DFT results

Calculations on hexagonal Al4SiC4 (at 1.5 GPa) with r2SCAN yield a CBM effective mass of 0.33 m_0.